Simulation summary

We ran r²SCAN+U on KBaNiO₃ (P2₁/m) and found that its formation energy from the elements is -1.77 eV/atom.
When RbLi₂YF₆ (P2₁/m) is calculated with DFT (r2SCAN), the G is 26 GPa and the Young's modulus is 67 GPa.
When Lu₃IrAu₂In₃ (P-62m) (non-spin-polarized) is calculated with DFT (r2SCAN), the bulk elastic modulus is 107 GPa.
When TlRa₂PaO₆ (R-3) is calculated with hybrid DFT (HSE06), the theoretical smallest direct gap is 4.17 eV.